We ran DD-PBE0 on O interstitial in an amorphous Ga-Zn mixed oxide (Ga:Zn = 5:1 by moles of metal) (site forming a peroxide in charge state 0, one O bonded to Ga (1.88 Å) and Zn (2.33 Å), the other to Ga (1.96 Å) and Zn (2.05 Å)) (remark: a learned potential made the glass; not checked against measurements, and a related check on crystals missed; one site in one model) and found that its (−2/0) charge transition level below the CBM is 1.89 eV and its (−2/0) charge transition level above the VBM is 2.79 eV.
When the N_O defect in a-In-Ga-O (In/Ga = 1/5) (O site originally coordinated by three Ga atoms at 1.84, 1.90 and 1.98 Å) is calculated with HISS (remark: a learned potential made the glass; not checked against measurements, and a related check on crystals missed; one site in one model; includes a lasting rearrangement of the glass), the (−1/+1) charge transition level below the CBM is 1.32 eV and the (−1/+1) charge transition level above the VBM is 2.86 eV.
We ran HSE06 (relaxed in HSE06) on the O-site F dopant in low-density a-InGaZnO4 (4.75 g/cc) (O site with Ga–O = 1.83 Å, Zn–O = 2.00 Å and In–O = 2.06 Å before defect formation) (remark: a learned potential made the glass; not checked against measurements; one site in one model; includes a lasting rearrangement of the glass) and found that its (−1/+1) charge transition level below the CBM is -0.01 eV.
When a molecule of O2 occupying an interstice in an amorphous oxide of Ga and Zn in the atomic ratio 1:5 (void-adjacent site where it sits as triplet O2 in charge state 0, one O not bonded to any metal, the other bonded to Zn at 2.38 Å) is calculated with DD-PBE0 (remark: a learned potential made the glass; not checked against measurements, and a related check on crystals missed; one site in one model; includes a lasting rearrangement of the glass), the (−2/0) charge transition level below the CBM is 1.42 eV and the (−2/−1) charge transition level below the CBM is 1.14 eV.
We ran HSE06 on interstitial O in amorphous In-Ga-Zn oxide (In:Ga:Zn = 2:1:1) (at a site where it rests at charge 0 as a peroxide ion, with O bonded to In at 2.19 Å, In at 2.19 Å, and O bonded to Zn at 1.94 Å, Zn at 2.04 Å) (remark: a learned potential made the glass; not checked against measurements, and a related check on crystals missed; a single hole may be bound too weakly; one site in one model) and found that its (−1/0) charge transition level below the CBM is 0.38 eV, its (−2/−1) charge transition level below the CBM is 1.45 eV, its (−1/0) charge transition level above the VBM is 1.96 eV and its (−2/−1) charge transition level above the VBM is 0.90 eV.
When N on O's site in amorphous In-Zn oxide (In:Zn = 1:1) (at an O site originally bonded to Zn at 1.97 Å, Zn at 1.98 Å, Zn at 2.02 Å, In at 2.21 Å) is calculated with HISS (remark: a learned potential made the glass; not checked against measurements, and a related check on crystals missed; one site in one model), the (−1/+1) charge transition level below the CBM is 0.93 eV and the (−1/+1) charge transition level above the VBM is 1.83 eV.
When the N_O defect in a-In-Zn-O (In/Zn = 1/5) (O site originally coordinated by two Zn at 1.98 and 2.01 Å and two In at 2.16 and 2.23 Å) is calculated with HISS (remark: a learned potential made the glass; not checked against measurements, and a related check on crystals missed; a single hole may be bound too weakly; one site in one model), the (0/+1) charge transition level below the CBM is 1.00 eV, the (−1/0) charge transition level below the CBM is 1.08 eV, the (0/+1) charge transition level above the VBM is 1.87 eV and the (−1/0) charge transition level above the VBM is 1.79 eV.
When F on O's site in amorphous In-Ga-Zn oxide (In:Ga:Zn = 1:3:6) (at an O site originally bonded to Ga at 1.83 Å, Zn at 1.94 Å, Zn at 1.94 Å, Zn at 2.40 Å) is calculated with r²SCAN (remark: a learned potential made the glass; not checked against measurements; one site in one model; in a larger cell the conduction band may take its electrons), the (−1/+1) charge transition level below the CBM is -0.87 eV.
When a peroxide O-O bond arising from self-trapping of holes (net charge +2) in amorphous In-Ga-Zn-O with [In]:[Ga]:[Zn] = 4:1:1 (on atoms within a few angstroms of one oxygen site at the valence band top, originally bonded to zinc at 1.91 and 1.91 Å and indium at 2.12 Å) is calculated with r²SCAN (remark: a learned potential made the glass; not checked against measurements, and a related check on crystals missed; one site in one model), the (0/+2) charge transition level below the CBM is 1.11 eV and the (0/+2) charge transition level above the VBM is 0.00 eV.
When H interstitial in an amorphous In-Ga mixed oxide (In:Ga = 3:1 by moles of metal) (number of atoms: 180, sample index: 2) is calculated with HISS (remark: a learned potential made the glass; not checked against measurements), the E_c − E(+1/-1) between the ground-state sites of the two charge states (q = -1: hydride only) is -0.72 eV and the E_C − ε(+1/-1) with each charge state at its lowest-energy site is -0.47 eV.
We ran r²SCAN on N on O's site in amorphous In-Ga-Zn oxide (In:Ga:Zn = 4:2:3) (at an O site originally bonded to Ga at 1.89 Å, Ga at 1.92 Å, In at 2.29 Å, In at 2.30 Å) (remark: a learned potential made the glass; not checked against measurements, and a related check on crystals missed; a single hole may be bound too weakly; one site in one model) and found that its (0/+1) charge transition level below the CBM is 0.48 eV, its (−1/0) charge transition level below the CBM is 0.60 eV, its (0/+1) charge transition level above the VBM is 0.69 eV and its (−1/0) charge transition level above the VBM is 0.57 eV.
When a molecule of O2 occupying an interstice in an amorphous oxide of In and Ga in the atomic ratio 1:2 (site: beside a void, form at q = 0: triplet O2, metal bonds: none on either O) is calculated with HISS (remark: a learned potential made the glass; not checked against measurements, and a related check on crystals missed; one site in one model), the (−2/0) charge transition level below the CBM is 1.42 eV, the (−1/0) charge transition level below the CBM is 1.93 eV and the (−2/−1) charge transition level below the CBM is 0.92 eV.